{"compound": "Hg1 Ta1", "space_group": "#221", "system": "no spin", "method": "DFT (r2SCAN)", "ΔH_f [eV/atom]": 0.6}
{"compound": "MnIr3Al2", "space_group": "P-3m1", "method": "DFT (r2SCAN)", "total magnetic moment per atom [μ_B/atom]": 0.0}
{"compound": "Mn2AlOsO6", "space_group": "R3", "method": "r2SCAN+U", "total magnetic moment per atom [μ_B/atom]": 0.7}
{"compound": "B4 Mn1 Th1", "space_group": "#55", "method": "DFT (r2SCAN)", "ΔH_f [eV/atom]": -0.6}